Formula  System  Method  Mean bond length from Ni to the ligand's amide N [Å]  Mean bond length ⟨Ni–Ow⟩ [Å]  Number of H-bonds donated to outer-shell waters  Number of H-bonds accepted by the solute from the outer waters
aqueous [Ni(C4H4NO2)(H2O)5]⁺ ion  octahedral, triplet, ligand bound by 1 amide N; ligand, in any protonation state: succinimidate  B3LYP-D4/C-PCM with 12 explicit outer waters  2.106  2.116  8  6